DFT results

compound, symmetry, system, functional, remark, result
SiO2 on the polar planes of GaN, -, Si atom (bonded to 3 O at 1.63 to 1.65 Å; 1.4 Å from the defect's centre; 3.6 Å into the amorphous SiO2 from the interface at the Ga face (0001) of GaN) at an O vacancy (charge 0; 3.6 Å into the amorphous SiO2 from the interface at the Ga face (0001) of GaN) in a stack, PBEsol ΔSCF on HSE06 geometries, atoms' shifts narrowly missed their lab check; one small model of the interface; the frozen core made Si's shifts 12% too large in test molecules, core-level Si 2p binding-energy shift (relative to the mean line inside the amorphous SiO2 without the defect) -0.82 eV; initial-state part of the Si 2p shift (relative to the mean line inside the amorphous SiO2 without the defect) -0.03 eV; final-state (screening) part of the Si 2p shift (relative to the mean line inside the amorphous SiO2 without the defect) -0.79 eV
HfO2/SiO2 on strained Si0.75Ge0.25(001) with the in-plane lattice constant of Si, -, Si atom (bonded to 3 O at 1.62 to 1.67 Å and 1 Si at 2.52 Å; 1.4 Å from the defect's centre; 2.4 Å into the amorphous SiO2 from the Si0.75Ge0.25/SiO2 interface at the channel's upper face) at an O vacancy (charge 0; 2.2 Å into the amorphous SiO2 from the Si0.75Ge0.25/SiO2 interface at the channel's upper face) in a stack, r2SCAN ΔSCF on HSE06 geometries, atoms' shifts narrowly missed their lab check; one small model of the interface; the alloy is an ordered stand-in; the frozen core made Si's shifts 12% too large in test molecules; includes this model's interface dipole, core-level Si 2p binding-energy shift (relative to the mean line inside the Si0.75Ge0.25 without the defect) 3.19 eV
HfO2 layer on the (001) surface of silicon, -, Si atom (bonded to 1 O at 1.70 Å and 2 Si at 2.38 to 2.39 Å; 0.0 Å from the defect's centre; 0.3 Å into the Si from the interface) at a Si dangling bond (backed by two Si and one O) (charge -1; 0.3 Å into the Si from the interface) in a stack, HSE06 ΔSCF, atoms' shifts narrowly missed their lab check; one small model of the interface; the frozen core made Si's shifts 12% too large in test molecules, core-level Si 2p binding-energy shift (relative to the mean line inside the Si without the defect) -0.60 eV
Si2N2O layer on the (001) surface of silicon, -, Si atom (bonded to 3 N at 1.68 to 1.78 Å and 1 Si at 2.30 Å; 0.8 Å into the amorphous Si2N2O from the interface) in a stack, PBEsol ΔSCF on HSE06 geometries, atoms' shifts narrowly missed their lab check; one small model of the interface; the frozen core made Si's shifts 12% too large in test molecules; includes this model's interface dipole, core-level Si 2p binding-energy shift (relative to the mean line inside the Si) 1.26 eV; initial-state part of the Si 2p shift (relative to the mean line inside the Si) 0.43 eV; final-state (screening) part of the Si 2p shift (relative to the mean line inside the Si) 0.83 eV
Si3N4 on Si(001), -, Si atom (bonded to 3 N at 1.69 to 1.78 Å and 1 Si at 2.31 Å; 2.5 Å from the defect's centre; 1.2 Å into the amorphous Si3N4 from the interface) at an N vacancy (charge -1; 3.3 Å into the amorphous Si3N4 from the interface) in a stack, HSE06 ΔSCF, atoms' shifts narrowly missed their lab check; one small model of the interface; the frozen core made Si's shifts 12% too large in test molecules; includes this model's interface dipole, core-level Si 2p binding-energy shift (relative to the mean line inside the Si without the defect) 0.88 eV
monoclinic ZrO2, P21/c, "Si on Zr's site next to interstitial H, charge +1, atom: Si with 4 O at 1.62 to 1.69 Å, part of the defect", r2SCAN ΔSCF, such values missed their lab check; the frozen core may make Si's shifts 10 to 20% too large, core-level Si 2p binding-energy shift (relative to Si on Zr's site at charge 0) -0.10 eV; initial-state part of the Si 2p shift (relative to Si on Zr's site at charge 0) -0.17 eV; final-state (screening) part of the Si 2p shift (relative to Si on Zr's site at charge 0) 0.07 eV
β-Si3N4, -, "C interstitial defect (C_i), charge +2, atom: Si with 4 N at 1.70 to 1.96 Å and 1 C at 2.04 Å, 2.0 Å from the defect", r2SCAN ΔSCF, such values missed their lab check; the frozen core may make Si's shifts 10 to 20% too large, core-level Si 2p binding-energy shift (relative to the perfect crystal) 1.44 eV; initial-state part of the Si 2p shift (relative to the perfect crystal) 1.59 eV; final-state (screening) part of the Si 2p shift (relative to the perfect crystal) -0.15 eV
SiO2/strained-Si0.75Ge0.25(110) (in-plane lattice constant of Si), -, mean line of the regular Si atoms inside the amorphous SiO2 in a stack, PBEsol ΔSCF on HSE06 geometries, one small model of the interface; the frozen core made Si's shifts 12% too large in test molecules; includes this model's interface dipole, core-level Si 2p binding-energy shift (relative to the mean line inside the Si0.75Ge0.25) 3.64 eV
model structure 4 for the SiO2-on-Si(001) system, -, "Si atom (bonded to 3 Si at 2.39 to 2.44 Å; 0.0 Å from the defect's centre; 0.5 Å into the Si from the interface) at a Si dangling bond (backed by three Si, a model of the Pb1 centre) (charge -1; 0.5 Å into the Si from the interface) in a stack", HSE06 ΔSCF, atoms' shifts narrowly missed their lab check; one small model of the interface; the frozen core made Si's shifts 12% too large in test molecules, core-level Si 2p binding-energy shift (relative to the same atom without the defect) -1.61 eV
a-SiO2 between two Mo(110) contacts (1.8 extra O/nm²), -, Si atom (bonded to 4 O at 1.61 to 1.62 Å; 5.3 Å into the amorphous SiO2 from the electrode's outer plane) in a stack, LAK ΔSCF on r2SCAN geometries, "atoms' shifts narrowly missed their lab check; one small model of the interface; the stack has a lower, rebuilt form; the shift's zero is unsure by a few tenths of an eV; the frozen core made Si's shifts 12% too large in test molecules", core-level Si 2p binding-energy shift (relative to the mean line 3 to 5.5 Å from the metal in the amorphous SiO2) -0.07 eV
monoclinic HfO2, -, "Si-Sn pair (Si_Hf–Sn_Hf), charge 0, atom: Si with 4 O at 1.65 to 1.69 Å, part of the defect", HSE06 ΔSCF on r2SCAN geometries, such values missed their lab check; the frozen core may make Si's shifts 10 to 20% too large, core-level Si 2p binding-energy shift (relative to Si on Hf's site at charge 0) -0.12 eV
diamond cubic Si, Fd-3m, "As-O pair (As_Si–O_i), charge +1, atom: Si with 1 O at 1.60 Å, 2 Si at 2.33 Å and 1 As at 2.39 Å, 1.6 Å from the defect", PBEsol ΔSCF on r2SCAN geometries, such values missed their lab check; one k-point can split like atoms by about 0.3 eV; the frozen core may make Si's shifts 10 to 20% too large, core-level Si 2p binding-energy shift (relative to the perfect crystal) 1.26 eV
amorphous ZrO2 film on amorphous SiO2, -, Si atom (bonded to 4 O at 1.58 to 1.64 Å; 5.3 Å into the amorphous SiO2 from the interface) in a stack, PBEsol ΔSCF on HSE06 geometries, atoms' shifts narrowly missed their lab check; one small model of the interface; the frozen core made Si's shifts 12% too large in test molecules, core-level Si 2p binding-energy shift (relative to the mean line inside the amorphous SiO2) 0.00 eV; initial-state part of the Si 2p shift (relative to the mean line inside the amorphous SiO2) 0.00 eV; final-state (screening) part of the Si 2p shift (relative to the mean line inside the amorphous SiO2) 0.00 eV
SiO2 on Si0.5Ge0.5(001) strained to Si, -, "Si atom (bonded to 1 N at 1.63 Å, 1 O at 1.64 Å, 1 Ge at 2.37 Å and 1 Si at 2.39 Å; bonded to the added N; 0.8 Å into the Si0.5Ge0.5 from the interface) at an O vacancy with added N (charge -1; 0.1 Å into the Si0.5Ge0.5 from the interface) in a stack", PBEsol ΔSCF on HSE06 geometries, atoms' shifts narrowly missed their lab check; one small model of the interface; the alloy is an ordered stand-in; includes a wider rearrangement of the stack; atoms move off their sites; the frozen core made Si's shifts 12% too large in test molecules, core-level Si 2p binding-energy shift (relative to the mean line inside the Si0.5Ge0.5 without the defect) 0.29 eV; initial-state part of the Si 2p shift (relative to the mean line inside the Si0.5Ge0.5 without the defect) -0.36 eV; final-state (screening) part of the Si 2p shift (relative to the mean line inside the Si0.5Ge0.5 without the defect) 0.65 eV
layer of (100)-oriented o-Hf0.5Zr0.5O2 with an amorphous SiO2 underlayer, -, Si atom (bonded to 4 O at 1.59 to 1.63 Å; 2.9 Å from the defect's centre; 1.6 Å into the amorphous SiO2 from the interface) at an O vacancy (charge +2; 0.7 Å into the amorphous SiO2 from the interface) in a stack, HSE06 ΔSCF, atoms' shifts narrowly missed their lab check; one small model of the interface; the alloy is an ordered stand-in; atoms move off their sites; the frozen core made Si's shifts 12% too large in test molecules, core-level Si 2p binding-energy shift (relative to the mean line inside the amorphous SiO2 without the defect) -0.27 eV
SiO2/4H-SiC stack with (0001) and (000-1) interfaces, -, Si atom (bonded to 1 H at 1.50 Å and 4 O at 1.69 to 1.74 Å; bonded to the added H; 5.1 Å into the amorphous SiO2 from the interface at the C face (000-1) of 4H-SiC) at interstitial H (charge -1; 4.7 Å into the amorphous SiO2 from the interface at the C face (000-1) of 4H-SiC) in a stack, HSE06 ΔSCF, atoms' shifts narrowly missed their lab check; one small model of the interface; the frozen core made Si's shifts 12% too large in test molecules, core-level Si 2p binding-energy shift (relative to the same atom without the defect) -2.34 eV